Compound & Symmetry & System & Method & Remark & Relative defect energy ΔE at a cubic (k) site 0.9 Å from the fault mid-plane towards the anion-polar face [eV] & E$_{site}$ at d = 1.6 Å from the fault center (cation-face side, hexagonal layer) [eV] & Relative defect energy ΔE at a cubic (k) site 3.5 Å from the fault mid-plane towards the anion-polar face [eV] \\
\hline
hexagonal SiC & P6$_{3}$mc, #186 & substitutional V on the Si site at the (3,1) single Shockley stacking fault on the (0001) plane, 4H polytype, Zhdanov numbers counted towards the Si face, charge +1, relative to its cubic site in the bulk on the polar fault's lower-energy side & PBEsol on rescaled r2SCAN geometries (VASP) & not checked against measurements; uncertain by about 0.005 eV from the potential step across the fault & 0.021 & 0.035 & 0.004 \\